## HF on the (101) surface of α-cristobalite SiO2 carrying 4.9 Si–H groups per nm², molecular adsorbate, areal density 0.61 nm⁻²
RPA@PBEsol//r²SCAN+rVV10 results
remark: not checked against measurements
adsorption energy, negative when adsorption is favourable: -0.22 eV